Calculated properties

| compound | case | method | mean atomic charge of Al from Bader analysis [e] | mean atomic charge of Hf from Bader analysis [e] | mean atomic charge of N from Bader analysis [e] |
|---|---|---|---|---|---|
| hafnium-doped wurtzite AlN (18.8% of the cation sites) with 6.25% compensating cation vacancies | stress-free, one quasi-random Al36Hf9N48 cell | r2SCAN+rVV10 | 2.50 | 2.35 | -2.32 |